a-InGaZnO₄ at a low density of 5.53 g/cm³, H atom (of a hydroxyl; nearest O at 0.968 and 2.69 Å; its O has Zn at 1.97 Å (which has 4 O), Ga at 2.21 Å (5 O), In at 2.25 Å (6 O)) at interstitial H (charge +1; as a hydroxyl; nearest metals Zn at 2.5 Å, Ga at 2.7 Å, In at 2.8 Å, Zn at 2.9 Å and Zn at 3.0 Å) by LAK on r²SCAN geometries (remark: such values missed their lab check, which had only other elements; a learned potential made the glass) => ²H quadrupole coupling constant C_Q 0.298 MHz, EFG asymmetry parameter η 0.01
non-crystalline Ga-Zn oxide of metal composition Ga:Zn = 1:1, H atom (neighbours Ga at 1.57 Å (which has 3 O), Ga at 2.18 Å (4 O); nearest O at 2.40 and 2.69 Å) at interstitial H (charge -1; as H on metal; nearest metals Ga at 1.6 Å, Ga at 2.2 Å, Ga at 3.0 Å, Zn at 3.1 Å and Zn at 3.3 Å) by DFT (r2SCAN) (remark: such values missed their lab check, which had only other elements; a learned potential made the glass; usually not the lowest form at this charge) => ²H quadrupole coupling constant C_Q 0.079 MHz, EFG asymmetry parameter η 0.09